Simulation summary

LDA on r²SCAN+rVV10 geometries predicts that a free-standing (100) film of 6 cation layers cut from polar orthorhombic (Pca21) Hf0.5Zr0.5O2 (polar axis c, Hf and Zr in alternate planes, with 2 H2O taken up on each face per 26 Å² cell) (remark: not checked against measurements; sensitive to the arrangement of H) has a vacuum level at the polarization's positive face minus that at its negative face of 0.19 eV.
LDA on r²SCAN+rVV10 geometries predicts that a Pca2_1 ZrO₂ (011) slab in vacuum (8 cation layers) (polar axis c, with 3 H2O taken up on each face per 38 Å² cell) (remark: not checked against measurements; sensitive to the arrangement of H) has a vacuum level at the polarization's positive face minus that at its negative face of -1.89 eV.
LDA on r²SCAN+rVV10 geometries predicts that a Pca2_1 HfO₂ (011) slab in vacuum (8 cation layers) (polar axis c, with 4 H2O taken up on each face per 37 Å² cell) (remark: not checked against measurements; some molecules are loosely bound and turn easily; sensitive to the arrangement of H) has a vacuum level at the polarization's positive face minus that at its negative face of -1.06 eV.